We ran r2SCAN+rVV10 on the reaction OH(surface) + HBr(g) → Br(surface) + H2O(g) on alpha-Al2O3 (0001) bearing 15.3 bridging OH per nm², with 10.2 OH per nm² replaced by Br (1.37 nm² supercell) (remark: not checked against measurements; a rebuilt layer, which a real surface needn't reach) and found that its mean reaction energy (from zero up to this coverage) is 0.56 eV and its mean reaction energy (from 5.1 per nm² up to this coverage) is 0.65 eV.
When the gas-phase dissociative ionization e⁻ + IrH(CO) → IrH⁺ + CO + 2 e⁻ is calculated with B2GP-PLYP-D3(BJ)//ωB97X-D3(BJ) (remark: not checked against measurements; includes a large, rough spin-orbit shift), the thermochemical threshold energy at 0 K is 11.50 eV.
When the etch step *AsH2 + *AsH → *As + AsH3(g) (AsH3 forming from AsH2 and a neighbouring AsH; once the site has reacted with 3 HF) on bare In0.5Ga0.5As(110) (1.46 nm² cell) is calculated with RPBE//r2SCAN+rVV10 (remark: not checked against measurements; a higher saddle may lie on the way; the alloy is an ordered stand-in; the initial surface may have a lower form; the saddle covers only a later part of the step; the saddle covers only part of the step), the reverse barrier (from the adsorbed products) is 0.24 eV.
We ran harmonic transition-state theory on RPBE//rev-vdW-DF2 on the reaction Ta(HBr)N* → TaN* + HBr* on N-terminated ε-TaN(10-11) (remark: further bonds break past the saddle) and found that its log10 of the forward rate constant in s⁻¹ (200 °C) is 2.2, its log10 of the forward rate constant in s⁻¹ (300 °C) is 4.0, its log10 of the forward rate constant in s⁻¹ (400 °C) is 5.3 and its log10 of the backward rate constant in s⁻¹ (300 °C, per site at unit coverages) is 3.0.
When MgIr2 (space group P63/mmc) (r2SCAN structure) is calculated with HSE06 + Boltzmann transport with a constant mean free path (remark: not checked against measurements), the transverse orbital magnetoresistance Δρ/ρ (averaged over three axes, with field times mean free path at 100 T nm) is 2.2 %, the transverse orbital magnetoresistance Δρ/ρ (averaged over three axes, with field times mean free path at 1000 T nm) is 44 %, the longitudinal orbital magnetoresistance Δρ/ρ (averaged over three axes, with field times mean free path at 100 T nm) is 1.0 % and the longitudinal orbital magnetoresistance Δρ/ρ (averaged over three axes, with field times mean free path at 1000 T nm) is 15 %.
When the reaction [C2H5O]* + Ru(tmm)(CO)3 → [C2H5O]Ru(tmm)(CO)2* + CO (Ru(tmm)(CO)3 = tricarbonyl(trimethylenemethane)ruthenium) at a full inhibitor layer of ethanol (bound by EtOH + OH* → C2H5O* + H2O; 4.1 per nm²), less one molecule per cell, on a-TiO2 (4.1 OH/nm²) (1.46 nm² surface unit cell, gas-phase pressure of 10 Pa) is calculated with transition-state theory on ωB97M-V//r2SCAN+rVV10 (remark: not checked against measurements; one patch of a glass that a learned potential made; with estimated vibrations), the Arrhenius activation energy of desorption of the gaseous product (250 °C) is 0.25 eV and the log10 of the rate constant of desorption of the gaseous product in s⁻¹ (250 °C) is 11.9.
We ran B2GP-PLYP-D3(BJ)//ωB97X-D3(BJ) on the gas-phase dissociative electron attachment e⁻ + Zn(OH)(hfac) → Zn(OH) + hfac⁻ (hfac: hexafluoroacetylacetonato) (remark: not checked against measurements) and found that its thermochemical threshold energy at 0 K is 0.27 eV.
We ran r2SCAN molecular dynamics on one impact of a neutral 5 eV H atom on amorphous SiO2 with 1.4 free OH per nm² (incident along the normal, on a line that passes 0.34 Å from O 0.6 Å below the top and 1.46 Å from Si 1.2 Å below the top, slab at 0 K, depths below the host's highest atom, negative above it) (remark: one trajectory, not a mean; a learned potential made the glass) and found that its distance from the projectile to its nearest atom (at 0.3 fs) is 2.82 Å, its distance from the projectile to its nearest atom (at 2.3 fs) is 2.20 Å, its distance from the projectile to its nearest atom (at 4.4 fs) is 1.58 Å, its distance from the projectile to its nearest atom (at 6.7 fs) is 1.00 Å, its distance from the projectile to its nearest atom (at 8.2 fs) is 0.77 Å and its distance from the projectile to its nearest atom (at 9.9 fs) is 1.02 Å.
When interstitial H near the a-Al2O3/a-SiO2 interface (depth of 2.1 Å in amorphous Al2O3 from interface 1, 1 O neighbor(s) in charge state +1, 2 Al neighbor(s) in charge state -1) is calculated with hybrid DFT (HSE06) (remark: one site in one model; a metastable level; its depth differs with its charge; this method missed its lab check), the transition level above valence band of amorphous SiO2 (0/-1) is 2.43 eV and the transition level below conduction band of amorphous SiO2 (0/-1) is 5.04 eV.
When aqueous [Pd(C2H8N2)(H2O)2]²⁺ (square planar, singlet, ligand bound by 2 amine N; ligand, in any protonation state: ethylenediamine) is calculated with ωB97M-V/SMD//B3LYP-D4 with 12 explicit outer waters (remark: a structure keeps a stray imaginary mode), the total intrinsic atomic orbital charge on the outer waters is 0.41 e.
When CH3CH2CH2CH(ads) → CH3CH2CH2C(ads) + H(ads) on the Rh(211) surface is calculated with optB88-vdW//rev-vdW-DF2 (remark: not checked against measurements), the reaction energy (each species adsorbed separately) is -0.39 eV.
We ran HSE06-D3(BJ)//r2SCAN+rVV10 on the reaction Hf(NMe2)4 → HfC8H24N4(H2)* (in which the surface's O-H bond parts, with what it took from the surface in brackets; Hf(NMe2)4 = tetrakis(dimethylamido)hafnium) on a-WO3 with 4.1 OH/nm² (W native oxide model) (surface cell area 1.46 nm²) (remark: not checked against measurements; one patch of a glass that a learned potential made) and found that its reaction energy (from the separated reactants to the adsorbed products) is -3.72 eV.
When an intermediate of the gas-phase ligand exchange ScCp3 + AlH3 → ScHCp2 + AlH2Cp (spin multiplicity 1, containing both the breaking and the forming bonds) is calculated with r2SCAN-D4//ωB97X-D3(BJ) (remark: not checked against measurements), the enthalpy at 298 K relative to the separated reactants is -127.6 kJ/mol.
We ran ωB97M-V//ωB97X-D3(BJ) on the gas-phase dissociative electron attachment e⁻ + AlMe(OSiH3) → Al(OSiH3) + CH3⁻ (remark: not checked against measurements) and found that its thermochemical threshold energy at 0 K is 1.19 eV.
We ran PBE0-D3(BJ)//ωB97X-D3(BJ) on the gas-phase dissociation AlCl2(NHtBu) → AlCl(NHtBu) + Cl (remark: not checked against measurements) and found that its bond dissociation energy at 0 K is 4.92 eV.
We ran RPBE//rev-vdW-DF2 on breakdown of Rh(CH2CHCH2)(CO) already adsorbed on Al/Rh-terminated RhAl(110) into Rh(CO)* and CH2CHCH2* (remark: close to its periodic image, so may depend on the cell's size) and found that its activation barrier from the adsorbed reactant is 1.29 eV.
When the reaction C5H13O3Si* + H2 → C5H14O3Si + H* at a full inhibitor layer of trimethoxy(propyl)silane (bound by Si(nPr)(OMe)3 + H* → SiC5H13O2* + CH4O; 1.6 per nm²) on a-Ta2O5 (4.7 OH/nm²) (surface cell area 1.27 nm²) is calculated with rev-vdW-DF2//r2SCAN+rVV10 (remark: r2SCAN+rVV10 missed its lab check on layers' densities and losses; one patch of a glass that a learned potential made; the slab has a lower form), the activation barrier (from the adsorbed state) is 1.84 eV, the transition-state energy (relative to the separated reactants) is 1.77 eV, the reaction energy (from the separated reactants to the adsorbed products) is 1.70 eV, the reaction energy (from the separated reactants to the separated products) is 2.85 eV and the desorption energy of the gaseous product is 1.15 eV.
When the formation of MoN* and OH* from Mo(OH)N* on the Mo/N-terminated (001) facet of β-phase Mo2N is calculated with optB88-vdW//rev-vdW-DF2 (remark: the same calculation in rev-vdW-DF2 missed its lab check), the activation barrier from the adsorbed reactant is 1.29 eV.
When an In atom (with a share of the trapped electrons; neighbours O at 2.14, 2.18, 2.19, 2.22 and 2.38 Å; nearest metal Ga at 2.68 Å; 1.9 Å from the defect) at an O vacancy (charge 0; the missing O was bonded to 2 In and 2 Ga; nearest metals Ga at 1.5 Å, In at 1.9 Å, In at 2.3 Å, Ga at 2.5 Å and Ga at 3.4 Å) in a-In-Ga-O (cation ratio In:Ga = 1:2) is calculated with r2SCAN ΔSCF (remark: not checked against measurements; a learned potential made the glass), the core-level In 3d binding-energy shift (relative to its element's mean in the defect-free film) is -0.64 eV.
We ran DFT (r2SCAN) on an O atom (bonded to 2 In, 1 Ga and 1 Zn; to 2 In and 1 Ga without the defect; 2.63 Å from the defect) at an O vacancy holding one H (charge +1; as H on metal; the missing O was bonded to 1 In, 1 Ga and 1 Zn; nearest metals Ga at 2.0 Å, Zn at 2.0 Å, In at 2.2 Å, In at 3.2 Å and In at 3.3 Å) in amorphous 4:2:3 indium-gallium-zinc oxide (remark: not checked against measurements; a learned potential made the glass; includes a lasting rearrangement of the glass; without the cell's charged background, about 0.2 eV higher per unit of positive charge; with the core hole its sign may differ) and found that its initial-state O 1s binding-energy shift (relative to its element's mean in the defect-free film) is -0.13 eV and its initial-state O 1s binding-energy shift (relative to the same atom without the defect) is 0.09 eV.
When the ligand transfer F* + Sn(acac)2 → acac* + SnF(acac), which hands acac to a top Al atom (originally bonded to 4 F and 2 O) on a-AlOF (1.39 nm² supercell) is calculated with rev-vdW-DF2//r2SCAN+rVV10 (remark: not checked against measurements; one site of one small amorphous model; the starting site has a lower form), the adsorption energy before reaction (negative if bound) is -1.62 eV, the reaction energy (from the separated reactants to the adsorbed products, before desorption) is 0.50 eV and the reaction energy (from the separated reactants to the separated products, in the surface's lowest form found) is -0.81 eV.
We ran CCSD(T)//ωB97X-D3(BJ) on the gas-phase dissociative ionization e⁻ + SiF(NHMe) → SiF⁺ + NHMe + 2 e⁻ (remark: not checked against measurements) and found that its thermochemical threshold energy at 0 K is 11.78 eV.
We ran vdW-DF2 on WF6 on Ru(0001) with one hcp-hollow O per four surface Ru atoms in a (2×2) arrangement (not dissociated, surface concentration 0.99E14 cm-2) (remark: not checked against measurements; partly dissociated, with a bond stretched by over 18%; a bond of the surface opens) and found that its adsorption energy (negative if bound) is -0.57 eV.
When an O vacancy in amorphous In-Ga-Zn oxide (In:Ga:Zn = 1:4:1) (174-atom sample no. 1) is calculated with hybrid DFT (HSE06) (remark: a learned potential made the glass; not checked against measurements; the RPA puts such levels lower in energy; corrected for the glass's own relaxation), the transition level below conduction band (+2/0, between each charge's most stable site) is -0.34 eV.
When an ordered monolayer of the thiol C12H26S (R-SH → RS* + ½ H2, R = dodecyl) on clean silver (111) surface (coverage 4.63 molecules nm⁻², 1 per surface cell) is calculated with r2SCAN+rVV10 on rev-vdW-DF2 geometries (remark: not checked against measurements), the work function of the uncoated surface is 4.53 eV.
We ran ωB97M-V//ωB97X-D3(BJ) on gaseous InF3(PMe3) (name: trifluoro(trimethylphosphine)indium) and found that its In 5s share of the extra electron's orbital in the relaxed anion is 46 %, its In 5p share of the extra electron's orbital in the relaxed anion is 26 %, its F 2p share of the extra electron's orbital in the relaxed anion is 20 %, its share of the extra electron's orbital in the relaxed anion that lies outside the free atoms' occupied shells is 5 % and its root-mean-square radius of the extra electron's orbital in the relaxed anion is 1.9 Å.
We ran ωB97X-D3(BJ) on gaseous WHCl4⁻ (triplet, anion of: tetrachlorohydridotungsten) and found that its Hirshfeld charge on the W atom is 0.29 e, its Hirshfeld charge on the H atom is -0.09 e, its Hirshfeld charge on each Cl atom is -0.30 e, its Hirshfeld spin population on the W atom is 1.63, its Hirshfeld spin population on the H atom is 0.03 and its Hirshfeld spin population on each Cl atom is 0.09.
When ZrO2 with the monoclinic P21/c structure, Gd acceptors on 6.25% of the cation sublattice, O-site vacancies (1.56%) providing charge compensation (film constrained in plane to the (001) net of the polar phase, biaxially strained by +1%, own lowest-energy orientation, alloy modeled by one Zr30Gd2O63 SQS) is calculated with DFT-PBEsol (remark: not checked against measurements), the shortest edge of the pseudocubic cell is 5.128 Å, the middle edge of the pseudocubic cell is 5.282 Å and the longest edge of the pseudocubic cell is 5.315 Å.
We ran LC-ωPBE-D3(BJ)/SMD//B3LYP-D4 on Si–N acid hydrolysis with H3O⁺(aq) at Si(NH2)2-NH in cyclo-Si(NH2)2NH(SiH2NH)2 (Si3N4 cluster model) (3 extra explicit H2O, [etchant] = 1 M, associative pathway) (remark: this method missed its lab check; the change with temperature is unreliable; probably overstates the barrier, as another protonated group would leave first; another path, with a much lower barrier, may be taken instead; ωB97M-V's Si-N barriers are far below those from measured etch rates) and found that its log10 of the Eyring rate per bond in s⁻¹ (80 °C, 1 mol/L of etchant) is 3.1 and its log10 of the Eyring rate per bond in s⁻¹ (160 °C, 1 mol/L of etchant) is 4.6.
We ran rev-vdW-DF2 on NH adsorbed on Cu(111) (supercell area of 0.9 nm²) (remark: the surface itself rearranges; at best metastable in rev-vdW-DF2; may be far too high, as forms that rebuild the surface were set aside) and found that its mean formation energy per adsorbate (10.0 per nm², against NH3(g) and H2(g)) is 1.21 eV and its mean formation energy per adsorbate (11.1 per nm², against NH3(g) and H2(g)) is 1.34 eV.
When an O atom (bonded to 1 Ga and 2 Zn; to 1 In, 1 Ga and 1 Zn without the defect; 2.91 Å from the defect) at an O vacancy holding one H (charge -1; as H on metal; the missing O was bonded to 1 Ga and 2 Zn; nearest metals Ga at 1.8 Å, Zn at 2.1 Å, In at 2.5 Å, Zn at 3.0 Å and Zn at 3.4 Å) in a-InGaZnO4 is calculated with HSE06 on r2SCAN geometries (remark: such values missed their lab check; a learned potential made the glass; metals trap two of the electrons, and in HSE06 such forms are almost never as stable as charge +1; includes a lasting rearrangement of the glass), the quadrupole coupling C_Q of ¹⁷O is 5.47 MHz.
When polar orthorhombic (Pca21) HfO2 with Be on 6.25% of the cation sites and compensating vacancies on 3.12% of the O sites (stress-free, one quasi-random Hf30Be2O62 cell, single domain, axis 1 the long one and 3 along the polarization as counted from fluorite) is calculated with DFT-PBEsol (remark: not checked against measurements), the piezoelectric constant e33 is -1.10 C/m², the piezoelectric constant e31 is -1.30 C/m², the piezoelectric constant e32 is -1.16 C/m², the piezoelectric constant e15 is -0.03 C/m² and the piezoelectric constant e24 is 0.75 C/m².